Relaxed structures from a DFT study of CO adsorbed on hydroxylated α-Al2O3(1-102), with 4.1 terminal OH and 4.1 bridging OH per nm²

They can include metastable forms and reference structures, such as a clean host or a free molecule. Learned potentials proposed many of the starting structures, and made any amorphous part.

A slab (Al60CH20O101), relaxed in r2SCAN+rVV10 with the first 65 atoms held:
182
Lattice="10.7983 0 0 0.6738 11.2722 0 0 0 30" pbc="T T F"
H 9.309 0.597 5
H 5.128 2.852 5.002
H 0.938 5.106 5
H 7.551 7.364 5.001
H 3.372 9.616 5.002
O 9.184 0.006 5.743
O 5 2.26 5.744
O 0.815 4.515 5.743
O 7.428 6.771 5.744
O 3.245 9.024 5.744
H 6.199 1.309 6.363
H 2.016 3.564 6.362
H 8.631 5.818 6.363
H 4.444 8.073 6.362
H 11.059 10.328 6.363
O 6.59 0.655 7.027
O 2.405 2.909 7.026
O 9.019 5.164 7.027
O 4.834 7.418 7.027
O 0.65 9.673 7.026
O 1.938 0.255 7.116
O 8.552 2.51 7.116
O 4.368 4.764 7.116
O 10.981 7.018 7.116
O 6.796 9.273 7.116
Al 8.48 0.653 7.254
Al 4.296 2.907 7.255
Al 10.91 5.162 7.255
Al 6.725 7.416 7.255
Al 2.541 9.671 7.255
Al 1.013 1.689 7.575
Al 7.627 3.944 7.575
Al 3.443 6.198 7.575
Al 10.056 8.452 7.575
Al 5.872 10.707 7.576
O 10.252 0.896 8.113
O 4.387 1.123 8.067
O 6.068 3.151 8.114
O 0.202 3.378 8.067
O 1.883 5.405 8.114
O 6.816 5.633 8.067
O 8.497 7.659 8.114
O 2.631 7.887 8.067
O 4.312 9.914 8.114
O 9.245 10.141 8.067
Al 2.867 0.288 8.807
Al 9.481 2.543 8.807
Al 5.297 4.797 8.807
Al 1.112 7.052 8.807
Al 7.726 9.306 8.807
Al 6.195 1.466 8.877
Al 2.01 3.721 8.877
Al 8.624 5.976 8.878
Al 4.439 8.23 8.877
Al 11.053 10.484 8.877
O 7.992 1.322 9.22
O 1.819 1.793 9.235
O 3.807 3.576 9.22
O 8.433 4.047 9.235
O 10.421 5.831 9.22
O 4.249 6.301 9.235
O 6.236 8.085 9.22
O 10.862 8.556 9.235
O 2.051 10.34 9.22
O 6.678 10.811 9.236
O 10.096 2.153 10.536
O 5.911 4.408 10.536
O 1.726 6.664 10.536
O 8.338 8.918 10.539
O 4.157 11.171 10.538
O 5.493 1.72 10.559
O 1.308 3.976 10.556
O 7.921 6.232 10.558
O 3.738 8.486 10.557
O 10.35 10.738 10.557
Al 8.586 0.922 10.901
Al 1.106 2.058 10.93
Al 4.405 3.178 10.9
Al 7.719 4.314 10.93
Al 11.015 5.433 10.9
Al 3.535 6.57 10.929
Al 6.835 7.693 10.904
Al 10.144 8.825 10.93
Al 2.648 9.943 10.901
Al 5.967 11.076 10.933
O 7.098 0.092 11.636
O 1.233 0.347 11.612
O 2.914 2.347 11.63
O 7.844 2.6 11.609
O 9.525 4.603 11.628
O 3.661 4.857 11.609
O 5.342 6.859 11.63
O 10.273 7.112 11.61
O 1.157 9.113 11.631
O 6.092 9.368 11.62
Al 3.045 0.635 12.31
Al 6.354 1.769 12.345
Al 9.652 2.889 12.305
Al 2.171 4.026 12.336
Al 5.468 5.146 12.307
Al 8.781 6.283 12.339
Al 1.282 7.4 12.306
Al 4.602 8.534 12.342
Al 7.896 9.657 12.333
Al 11.214 10.788 12.342
O 4.852 0.537 12.712
O 9.45 0.972 12.68
O 0.663 2.798 12.7
O 5.265 3.228 12.682
O 7.274 5.051 12.701
O 1.081 5.482 12.68
O 3.09 7.306 12.703
O 7.695 7.741 12.688
O 9.707 9.561 12.708
O 3.511 9.991 12.683
O 2.325 0.902 14.004
O 6.952 1.377 14.026
O 8.933 3.159 13.995
O 2.765 3.63 14.02
O 4.751 5.412 14
O 9.38 5.882 14.019
O 0.565 7.665 13.999
O 5.194 8.143 14.025
O 7.208 9.918 14.044
O 1.013 10.396 14.028
Al 5.482 0.134 14.45
Al 8.746 1.224 14.358
Al 1.278 2.407 14.428
Al 4.562 3.483 14.359
Al 7.884 4.66 14.429
Al 0.378 5.738 14.356
Al 3.704 6.912 14.429
Al 7.001 8.015 14.377
Al 10.302 9.161 14.437
Al 2.811 10.247 14.358
O 4.688 1.803 15.126
O 0.508 4.057 15.123
O 7.115 6.31 15.124
O 2.929 8.564 15.124
O 9.56 10.826 15.14
O 10.557 1.581 15.155
O 6.367 3.828 15.172
O 2.184 6.081 15.169
O 8.801 8.316 15.181
O 4.611 10.589 15.18
Al 9.746 3.264 15.643
Al 3.134 1.008 15.659
Al 5.558 5.518 15.658
Al 1.372 7.765 15.656
Al 8.027 10.019 15.799
Al 6.453 2.049 15.98
Al 2.277 4.298 15.98
Al 8.889 6.543 15.969
Al 4.692 8.802 15.977
Al 11.321 11.053 15.954
O 6.376 0.2 16.134
O 2.203 2.439 16.126
O 8.819 4.69 16.116
O 4.623 6.944 16.122
O 11.243 9.194 16.12
O 8.35 2.053 16.208
O 4.165 4.296 16.21
O 10.78 6.547 16.211
O 6.569 8.787 16.22
O 2.407 11.064 16.227
H 8.736 1.419 16.879
H 4.557 3.644 16.874
H 0.366 5.894 16.874
H 6.919 8.113 16.87
H 2.8 10.396 16.876
O 9.9 0.368 17.48
O 5.764 2.699 17.5
O 1.58 4.943 17.496
O 8.184 7.147 17.501
O 3.991 9.44 17.499
C 8.745 9.777 17.846
H 5.619 2.091 18.226
H 8.088 6.529 18.227
H 3.835 8.821 18.213
H 10.399 0.447 18.293
H 1.486 4.362 18.25
O 8.915 9.696 18.954

A slab (Al60CH20O101), relaxed in r2SCAN+rVV10 with the first 65 atoms held:
182
Lattice="10.7983 0 0 0.6738 11.2722 0 0 0 30" pbc="T T F"
H 9.309 0.597 5
H 5.128 2.852 5.002
H 0.938 5.106 5
H 7.551 7.364 5.001
H 3.372 9.616 5.002
O 9.184 0.006 5.743
O 5 2.26 5.744
O 0.815 4.515 5.743
O 7.428 6.771 5.744
O 3.245 9.024 5.744
H 6.199 1.309 6.363
H 2.016 3.564 6.362
H 8.631 5.818 6.363
H 4.444 8.073 6.362
H 11.059 10.328 6.363
O 6.59 0.655 7.027
O 2.405 2.909 7.026
O 9.019 5.164 7.027
O 4.834 7.418 7.027
O 0.65 9.673 7.026
O 1.938 0.255 7.116
O 8.552 2.51 7.116
O 4.368 4.764 7.116
O 10.981 7.018 7.116
O 6.796 9.273 7.116
Al 8.48 0.653 7.254
Al 4.296 2.907 7.255
Al 10.91 5.162 7.255
Al 6.725 7.416 7.255
Al 2.541 9.671 7.255
Al 1.013 1.689 7.575
Al 7.627 3.944 7.575
Al 3.443 6.198 7.575
Al 10.056 8.452 7.575
Al 5.872 10.707 7.576
O 10.252 0.896 8.113
O 4.387 1.123 8.067
O 6.068 3.151 8.114
O 0.202 3.378 8.067
O 1.883 5.405 8.114
O 6.816 5.633 8.067
O 8.497 7.659 8.114
O 2.631 7.887 8.067
O 4.312 9.914 8.114
O 9.245 10.141 8.067
Al 2.867 0.288 8.807
Al 9.481 2.543 8.807
Al 5.297 4.797 8.807
Al 1.112 7.052 8.807
Al 7.726 9.306 8.807
Al 6.195 1.466 8.877
Al 2.01 3.721 8.877
Al 8.624 5.976 8.878
Al 4.439 8.23 8.877
Al 11.053 10.484 8.877
O 7.992 1.322 9.22
O 1.819 1.793 9.235
O 3.807 3.576 9.22
O 8.433 4.047 9.235
O 10.421 5.831 9.22
O 4.249 6.301 9.235
O 6.236 8.085 9.22
O 10.862 8.556 9.235
O 2.051 10.34 9.22
O 6.678 10.811 9.236
O 10.097 2.154 10.538
O 5.911 4.408 10.536
O 1.726 6.663 10.536
O 8.34 8.918 10.536
O 4.154 11.173 10.539
O 5.492 1.721 10.557
O 1.308 3.974 10.559
O 7.922 6.231 10.556
O 3.736 8.487 10.558
O 10.351 10.741 10.557
Al 8.588 0.925 10.901
Al 1.109 2.059 10.932
Al 4.401 3.177 10.901
Al 7.72 4.313 10.93
Al 11.018 5.432 10.9
Al 3.534 6.568 10.929
Al 6.83 7.688 10.9
Al 10.149 8.825 10.929
Al 2.65 9.948 10.904
Al 5.96 11.079 10.93
O 7.097 0.096 11.632
O 1.234 0.35 11.62
O 2.913 2.347 11.635
O 7.846 2.602 11.612
O 9.528 4.602 11.63
O 3.659 4.855 11.609
O 5.341 6.857 11.628
O 10.274 7.112 11.609
O 1.157 9.114 11.63
O 6.088 9.367 11.609
Al 3.037 0.639 12.332
Al 6.356 1.77 12.342
Al 9.659 2.89 12.31
Al 2.169 4.023 12.345
Al 5.467 5.144 12.305
Al 8.784 6.281 12.336
Al 1.283 7.401 12.307
Al 4.596 8.538 12.339
Al 7.895 9.655 12.306
Al 11.216 10.789 12.342
O 4.848 0.544 12.708
O 9.451 0.974 12.683
O 0.667 2.792 12.712
O 5.266 3.227 12.68
O 7.277 5.052 12.7
O 1.081 5.483 12.682
O 3.09 7.306 12.701
O 7.694 7.737 12.68
O 9.704 9.56 12.703
O 3.51 9.995 12.688
O 2.349 0.901 14.044
O 6.953 1.379 14.028
O 8.938 3.157 14.004
O 2.768 3.632 14.026
O 4.749 5.414 13.994
O 9.379 5.884 14.02
O 0.566 7.667 14
O 5.195 8.136 14.018
O 7.178 9.92 13.999
O 1.01 10.398 14.024
Al 5.443 0.144 14.437
Al 8.75 1.23 14.358
Al 1.296 2.389 14.45
Al 4.561 3.479 14.358
Al 7.891 4.662 14.428
Al 0.377 5.738 14.359
Al 3.699 6.915 14.428
Al 6.991 7.993 14.356
Al 10.317 9.167 14.429
Al 2.816 10.27 14.377
O 4.701 1.809 15.14
O 0.503 4.059 15.126
O 7.122 6.312 15.123
O 2.93 8.565 15.124
O 9.543 10.819 15.124
O 10.55 1.572 15.18
O 6.372 3.836 15.155
O 2.183 6.083 15.171
O 8.797 8.336 15.169
O 4.615 10.572 15.181
Al 5.561 5.519 15.643
Al 9.747 3.263 15.659
Al 1.373 7.772 15.658
Al 7.986 10.02 15.656
Al 3.168 1.002 15.798
Al 6.462 2.036 15.954
Al 2.268 4.304 15.98
Al 8.891 6.553 15.98
Al 4.704 8.799 15.969
Al 11.305 11.057 15.977
O 6.385 0.177 16.119
O 2.191 2.456 16.133
O 8.816 4.694 16.126
O 4.634 6.945 16.115
O 11.236 9.199 16.122
O 8.346 2.047 16.227
O 4.166 4.308 16.208
O 10.779 6.551 16.21
O 6.595 8.802 16.211
O 2.384 11.042 16.22
H 8.739 1.379 16.876
H 4.553 3.674 16.879
H 0.372 5.899 16.873
H 6.979 8.149 16.874
H 2.735 10.369 16.871
O 9.93 0.422 17.499
O 5.712 2.622 17.48
O 1.579 4.955 17.5
O 8.194 7.197 17.496
O 4 9.403 17.502
C 3.871 0.77 17.849
H 1.434 4.347 18.226
H 3.902 8.785 18.227
H 10.45 11.076 18.214
H 6.213 2.71 18.291
H 8.102 6.617 18.251
O 4.024 0.696 18.959
